Computed values

Within hybrid DFT (HSE06), a substitutional Cl impurity at the O site in tetragonal zirconium oxide (remark: further charges may be stable) is found to have an emission FWHM at room temperature for hole capture in charge state 0 of 0.66 eV.
N on O's site in V2Te2O9 (space group P21/c) (site 4e at 0.19 0.64 0.95) was studied in r²SCAN with HSE06 band edges, where its emission FWHM at room temperature for electron capture in charge state 0 equals 0.54 eV.
Within r²SCAN with HSE06 band edges, Mg on Sc's site in Ca2ScSbO6 (space group P21/c) (remark: further charges may be stable) is found to have an emission FWHM at room temperature for electron capture in charge state 0 of 0.67 eV.
Within r²SCAN with HSE06 band edges, a substitutional Pm impurity at the Mg site in dimagnesium diborate (space group No. 2) (Wyckoff position 2i (0.23, 0.21, 0.35)) is found to have an emission FWHM at room temperature for hole capture in charge state 0 of 1.00 eV.
Within r²SCAN with HSE06 band edges, a native C interstitial in 21R-carborundum (space group No. 160) is found to have an emission FWHM at room temperature for hole capture in charge state 0 of 0.50 eV.
Within r²SCAN with HSE06 band edges, Sb on Ge's site in Ba2ZnGe2O7 (space group P-421m) is found to have an emission FWHM at room temperature for hole capture in charge state 0 of 0.78 eV.
Within r²SCAN+rVV10 with HSE06 band edges, interstitial Te in Cd7ZnTe8 (space group F-43m) is found to have an emission FWHM at room temperature for electron capture in charge state +1 of 0.21 eV.
An O vacancy in Zr3GeO8 (space group No. 121) (Wyckoff position 8i (0.21, 0.21, 0.41)) was studied in r²SCAN with HSE06 band edges (remark: further charges may be stable), where its emission FWHM at room temperature for electron capture in charge state +1 equals 0.68 eV.